DFT results

* Nb₂TaW₈ in C2/m: r2SCAN mean atomic volume 16.4 Å^3/atom
* NNi₂O₃Pr₂ in Fmmm: PBEsol mean atomic volume 11.7 Å^3/atom
* Ag₃CuLa₄ in P4/mmm: r2SCAN mean atomic volume 26.8 Å^3/atom
* GaO₂SSb in P4mm: r2SCAN mean atomic volume 15.5 Å^3/atom